compound  symmetry  method  mean atomic volume [Å³/atom]
Lu₅MgAl₅SiO₁₈  P2₁  r²SCAN  9.7